Calculated properties

Ta1 V1 Zr2 (R3̄m) was studied in SevenNet-l3i5 (machine-learned potential) (remark: not the ground state), where its formation energy equals 0.27 eV per atom.
N4 Sc2 Ti3 (P3̄m1) was studied in optB88-vdW, where its volume equals 11.3 Å³ per atom.
Within DFT-HSE06, Mg2 Mo1 O5 (Cmcm) is found to have a calculated smallest direct gap of 3.486 eV.
Au2 Cd1 Mg5 Pt4 (I4/mmm) was studied in DFT-HSE06, where its lowest optical phonon at the zone centre (negative if imaginary) equals 60.46 cm⁻¹.